Computed values

tetragonal InBi [P4/nmm], +1.5% biaxial strain in the (100) plane
functional: r²SCAN
near-Fermi-level density of states (DOS, window half-width ≈ 0.2 eV): 0.252 states/eV per atom
average band velocity magnitude at EF: 5.850 10⁵ m/s
strain energy: 1.147 meV atom⁻¹
mean in-plane stress (negative in compression): 0.525 GPa

orthorhombic TlAlPAs [Pmm2]
functional: MACE-MPA-0 (machine-learned potential)
lowest zone-centre optic mode frequency (negative when imaginary): 30.76 cm-1

rhombohedral CoNbO3 [R-3]
functional: rMS-RPBEl
remark: not the ground state
largest local spin magnetic moment μ_spin: 2.066 Bohr magnetons

tetragonal BaYSe2Cl [P4/mmm]
functional: PBEsol
lowest zone-centre optic mode frequency (negative when imaginary): -51.56 cm-1
average high-frequency dielectric constant: 6.213
polarization-averaged long-wavelength refractive index: 2.493

rhombohedral NaAg2GaCl6 [R3]
functional: LDA
remark: doubtful
mh* (harmonic average over directions): 2.919 mₑ

tetragonal Sr2IrPt3In4 [P-4m2], at 3 GPa
functional: r2SCAN+D3(BJ)+SOC
near-Fermi-level density of states (DOS, window half-width ≈ 0.2 eV): 0.481 states/eV per atom

orthorhombic V2Al [Cmcm]
functional: HSE06
remark: doubtful: it includes the strain energy of another functional's geometry
heat of formation: -0.24 eV atom⁻¹

Sc4ZrFe5 [P4/mmm]
functional: r²SCAN
net magnetization: 0.73 μB/atom

NbS [P-6m2], +0.75% biaxial strain in the (0001) plane
functional: r²SCAN
unit cell dimension a: 3.325 Å
c: 3.297 Å
calculated density: 6.572 g/cm^3
average distance from each atom to its closest neighbor: 2.531 Å
minimum first-shell distance around Nb: 2.531 Å
longest center-to-vertex distance in the Nb coordination polyhedron: 2.531 Å
lab value: unstrained NbS (WC type, P-6m2): a = 3.32, c = 3.23 Å (S-poor, in equilibrium with Nb, X-ray powder diffraction)

rhombohedral Ag6SeO6 [R-3]
functional: SevenNet-0 (machine-learned potential)
remark: doubtful: it relaxed to a cell whose proportions differ from the given one's by over 8%
lowest zone-centre optic mode frequency (negative when imaginary): 33.72 cm-1

orthorhombic MoAu2 [Cmcm]
functional: r²SCAN
heat of formation: 0.29 eV atom⁻¹

rhombohedral InB4N2P3 [R3m]
functional: GFN1-xTB (tight binding)
volume: 11.8 Å³ per atom